Simulation summary

Compound & Symmetry & Case & Functional & Strain normal to the (0001) plane [%] \\
\hline
ordered AlP$_{0.5}$As$_{0.5}$ & No. 160 & ε$_{biax}$ = +1.2% in the (0001) plane & PBEsol & -0.646 \\
2H-AlAgO$_2$ & - & ε$_{biax}$ = +1% in the (0001) plane & PBEsol & -0.296 \\
Zn$_5$NiO$_6$ & No. 156 & ε$_{biax}$ = -2% in the (0001) plane & PBEsol & 2.310 \\
Ta$_2$Fe$_4$O$_9$ & No. 165 & ε$_{biax}$ = +0.75% in the (0001) plane & PBE & -0.768 \\